When RhI$_2$Br (C2/m, monoclinic) is calculated with r2SCAN+rVV10, the ΔH$_f$ is -0.42 eV per atom.

When KCuVF$_7$ (C2/c, monoclinic) is calculated with r2SCAN+U, the energy by which FM order is favored over the best competing order is -21 meV per magnetic atom.

We ran r2SCAN meta-GGA on brucite-type ferrous hydroxide and found that its spin polarisation of the current along its most favourable direction is 0.0 %, its maximum altermagnetic spin splitting is 0.00 eV and its mean altermagnetic band splitting is 0.000 eV.

We ran DFT (PBE) on NaAg3O2 (Ibam) and found that its magnetic moment is 0.00 μB/atom.

When Sr$_2$CdN$_2$ (I4/mmm, tetragonal) is calculated with r2SCAN meta-GGA, the ΔH$_f$ is -0.54 eV per atom.

When Ca2Pd4InGe (Pmn21) is calculated with r2SCAN meta-GGA, the computed bandgap is 0.00 eV.

We ran r2SCAN meta-GGA on AgSnSe$_2$ (silver tin diselenide) (R-3m, rhombohedral) and found that its ΔH$_f$ is -0.34 eV per atom. In experiments on AgSnSe2 (Fm-3m), the formation enthalpy is -0.3236 eV/atom (298 K, saturated solid solution based on AgSnSe2, extrapolated from 210-310 C, galvanic cell EMF).

When MgPdSi (P4/nmm, tetragonal) is calculated with r2SCAN meta-GGA, the magnetic moment is 0.00 μB/atom.

When Tl$_2$PtF$_6$ (Fm-3m, cubic) is calculated with r2SCAN meta-GGA, the ΔH$_f$ is -1.85 eV per atom.

We ran r2SCAN+D4 on Hg$_3$AsS$_4$Br (P6$_3$mc, hexagonal) and found that its theoretical density is 6.45 g/cm^3 and its energy above the lowest-energy combination of other phases is 7 meV per atom.

When CsAgBrCl2 (I4/mmm) is calculated with r2SCAN+rVV10, the magnetic moment is 0.00 μB/atom.

We ran r2SCAN meta-GGA on CdCrO3(SO4) (P-1) and found that its B$_0$ is 23 GPa.

We ran r2SCAN+rVV10 on AsP (Cmc21) and found that its computed difference between the minimum direct gap and the fundamental band gap of the freestanding monolayer is 0.00 eV, its single-layer E$_{vac}$ − E$_{VBM}$ (E$_{vac}$ − E$_F$ for a metal) is 5.03 eV, its vacuum-level shift from one side of a freestanding layer to the other is 0.00 eV, its computed E$_g$(monolayer) − E$_g$(bulk) is 0.88 eV and its net sheet magnetisation of a free-standing layer is 0 μB per nm².

We ran r2SCAN meta-GGA on NbRh (Pmma) and found that its theoretical density is 10.39 g/cm^3, its energy above the lowest-energy combination of other phases is 6 meV per atom, its atomisation energy per atom is 6.38 eV per atom and its electronic DOS g(E$_F$) is 0.83 per eV per atom.

We ran r2SCAN+D4 on triclinic Hg2AlCl4 (P-1) and found that its volume is 27.8 Å³/atom.

When Ba2MgH6 (P-3m1) is calculated with HSE06 hybrid DFT, the computed bandgap is 3.89 eV.